| compound | symmetry | case | method | result | experimental value |
|---|---|---|---|---|---|
| ErNiIn | P-62m | - | r2SCAN | bulk modulus 98 GPa | - |
| Ni4IrN | Cmmm | - | r2SCAN | volume 11 Å³/atom | - |
| BaSrScWO5N | Imm2 | (110) surface | r2SCAN | surface energy 1.3 J/m2 | - |
| Ca3Ga2Sn3O12 | I41/acd | - | HSE06 | computed least direct gap 3.94 eV | - |
| Ho5Pt4(021) slab | Pnma | - | r2SCAN | work function 3.3 eV | - |
| LaInAsN | P6_3mc | - | HSE06 | net moment 0.0 μB/atom | - |
| Sn | P6_222 | - | r²SCAN+rVV10 | density 6.39 g/cm³; cohesive energy 3.20 eV/atom; states at Fermi level 0.493 per eV per atom | Sn (I41/amd): cohesive energy 3.12 eV per atom (0 K); Sn (white, tetragonal, I41/amd): density 7.31 g/cm³ (298 K) |
| Ga2Al2Ge3SiSe4 | R3m | (0001) surface, against: TiO2 | r²SCAN+rVV10 | semilocal ionisation energy 5.01 eV; semilocal electron affinity 4.05 eV | - |